compound; space group; system; functional; remark; result; measured
monoclinic KYSiS4; P21; hafnium atom occupying an yttrium lattice site (Hf_{Y}), substituted fraction x = 1/4; HSE06; -; "computed widest gap near the Fermi level 2.653 eV; computed gap between filled and empty levels 1.072 eV; net spin moment of the cell 1 μB; largest spin moment on one atom 0.500 μB"; -
monoclinic Y4BiAsTe2; P2/m; neutral bismuth-site vacancy (V_{Bi}), 32-atom supercell, referenced to the pure elements; PBEsol; -; defect formation energy 2.69 eV; -
tetragonal Zr4MoIn3; P4/mmm; neutral indium-site vacancy (V_{In}) (13-fold site), 32-atom supercell, referenced to the pure elements; HSE06; doubtful: it includes the strain energy of another functional's geometry; defect formation energy 1.77 eV; -
K2Cu2GeS4; P2/c; Al substituting for Ge, 1 in 4; r²SCAN; -; "computed widest gap near the Fermi level 1.756 eV; computed gap between filled and empty levels 0.015 eV"; undoped K2Cu2GeS4 (monoclinic): band gap 2.3 eV (single crystal)